Formula, Case, Functional, Remark, Result
"Ru (0001), bare", "MoO2Cl2 adsorbed, A = 1.01 nm², P = 10 Pa", transition-state theory on optB88-vdW//r²SCAN+rVV10, not checked against measurements; the adsorbed molecule has a nearly broken bond, "log10 of the equilibrium fractional coverage by the intact molecule, ignoring reactions (250 °C) 0.0"
a-Al₂O₃ with a surface OH coverage of 7.2 per nm², "bis(ethylbenzene)molybdenum adsorbed on a full inhibitor layer of acetylacetone (enol) (bound by Hacac + OH* → C5H7O2* + H2O; 3.6 per nm²), A = 1.11 nm², P = 10 Pa", transition-state theory on HSE06-D3(BJ)//r²SCAN+rVV10, not checked against measurements; crowded by its periodic images; one patch of a glass that a learned potential made; the slab has a lower form; with estimated vibrations, "log10 of the equilibrium fractional coverage by the intact molecule, ignoring reactions (250 °C) -6.9"
a-SiO₂ with a surface OH coverage of 4.1 per nm², "tetrakis(dimethylamido)zirconium adsorbed on a full inhibitor layer of (dimethylamino)trimethylsilane (bound by SiMe3(NMe2) + H* → SiC3H9* + C2H7N; 2.8 per nm²), less one molecule per cell,, A = 1.45 nm², P = 10 Pa", transition-state theory on ωB97M-V//r²SCAN+rVV10, not checked against measurements; one patch of a glass that a learned potential made; the slab has a lower form; with estimated vibrations, "log10 of the equilibrium fractional coverage by the intact molecule, ignoring reactions (250 °C) -7.8"
clean C54-TiSi₂(001), "HfCl4 adsorbed on a full inhibitor layer of ethanol (bound by EtOH → C2H5O* + H*; 5.1 per nm²), A = 1.57 nm², P = 10 Pa", transition-state theory on rev-vdW-DF2//r²SCAN+rVV10, not checked against measurements; the slab has a lower form; with estimated vibrations, "log10 of the equilibrium fractional coverage by the intact molecule, ignoring reactions (250 °C) -10.5"
amorphous TiO2 with 4.1 OH per nm², "MoCl5 adsorbed on a full inhibitor layer of aniline (bound by aniline + OH* → C6H6N* + H2O; 2.7 per nm²), 1.46 nm² cell, gas at 10 Pa", transition-state theory on r²SCAN+rVV10, not checked against measurements; its electronic state is in doubt; one patch of a glass that a learned potential made; with estimated vibrations, "log10 of the equilibrium fractional coverage by the intact molecule, ignoring reactions (400 °C) -3.1"
"Cu (111), bare", "HfCl4 adsorbed on a full inhibitor layer of acetylacetone (enol) (bound by Hacac → C5H7O2* + ½ H2; 2.7 per nm²), less one molecule per cell,, A = 1.48 nm², P = 10 Pa", transition-state theory on r²SCAN+rVV10, "not checked against measurements; its electronic state is in doubt; the inhibitors move aside, over an unknown barrier; with estimated vibrations", "log10 of the equilibrium fractional coverage by the intact molecule, ignoring reactions (250 °C) 0.0"
a-Si₃N₄ surface bearing 4.3 NH₂ groups and 4.3 NH groups per nm², "MoCl5 adsorbed on a full inhibitor layer of benzoic acid (bound by PhCOOH + NH2* → C7H5O2* + NH3; 4.3 per nm²), less one molecule per cell,, A = 1.16 nm², P = 10 Pa", transition-state theory on r²SCAN+rVV10, not checked against measurements; one patch of a glass that a learned potential made; the slab has a lower form; with estimated vibrations, "log10 of the equilibrium fractional coverage by the intact molecule, ignoring reactions (400 °C) -8.4"
Cu2O(100) with 5.6 bridging OH per nm² (a model of copper's native oxide), "dicarbonyl(methylcyclopentadienyl)(nitrosyl)molybdenum adsorbed, 1.43 nm² cell, gas at 10 Pa", transition-state theory on optB88-vdW//r²SCAN+rVV10, not checked against measurements, "log10 of the equilibrium fractional coverage by the intact molecule, ignoring reactions (250 °C) -5.8"
a-HfO₂ with a surface OH coverage of 6.7 per nm², "hexamethyldisilazane adsorbed, A = 1.19 nm², P = 10 Pa", transition-state theory on ωB97M-V//r²SCAN+rVV10, not checked against measurements; one patch of a glass that a learned potential made, "log10 of the equilibrium fractional coverage by the intact molecule, ignoring reactions (250 °C) -4.7"
"Mo (110), bare", "MoO2Cl2 adsorbed on a full inhibitor layer of aniline (bound by aniline → C6H6N* + ½ H2; 2.6 per nm²), A = 1.54 nm², P = 10 Pa", transition-state theory on rev-vdW-DF2//r²SCAN+rVV10, "not checked against measurements; the adsorbed precursor is ionized, so this holds only at about one per cell; with estimated vibrations", "log10 of the equilibrium fractional coverage by the intact molecule, ignoring reactions (400 °C) -6.1"
"W (110), bare", "tetrakis(tert-butoxo)hafnium adsorbed on a full inhibitor layer of ethanol (bound by EtOH → C2H5O* + ½ H2; 6.7 per nm²), A = 1.48 nm², P = 10 Pa", transition-state theory on r²SCAN+rVV10, not checked against measurements; with estimated vibrations, "log10 of the equilibrium fractional coverage by the intact molecule, ignoring reactions (250 °C) -10.3"
"Co (0001), bare", "butylphosphonic acid adsorbed, A = 1.47 nm², P = 10 Pa", transition-state theory on optB88-vdW//r²SCAN+rVV10, not checked against measurements, "log10 of the equilibrium fractional coverage by the intact molecule, ignoring reactions (250 °C) -2.2"
bare TiN(100) surface, "bis(cyclopentadienyl)ruthenium adsorbed on a full inhibitor layer of pyridine (bound by pyridine → C5H4N* + ½ H2; 4.5 per nm²), A = 1.78 nm², P = 10 Pa", transition-state theory on optB88-vdW//r²SCAN+rVV10, not checked against measurements; with estimated vibrations, "log10 of the equilibrium fractional coverage by the intact molecule, ignoring reactions (250 °C) -6.1"
hydroxylated m-ZrO₂(1̄11) with 4.5 bridging OH/nm², "tricarbonyl(trimethylenemethane)ruthenium adsorbed on a full inhibitor layer of acetylacetone (enol) (bound by Hacac + OH* → C5H7O2* + H2O; 3.0 per nm²), less one molecule per cell,, A = 1.33 nm², P = 10 Pa", transition-state theory on HSE06-D3(BJ)//r²SCAN+rVV10, not checked against measurements; the reference layer relaxed to a lower form; with estimated vibrations, "log10 of the equilibrium fractional coverage by the intact molecule, ignoring reactions (250 °C) -8.0"
a-Ta₂O₅ with a surface OH coverage of 4.7 per nm², "Hf(NO3)4 adsorbed, A = 1.27 nm², P = 10 Pa", transition-state theory on HSE06-D3(BJ)//r²SCAN+rVV10, not checked against measurements; one patch of a glass that a learned potential made; the slab has a lower form, "log10 of the equilibrium fractional coverage by the intact molecule, ignoring reactions (250 °C) 0.0"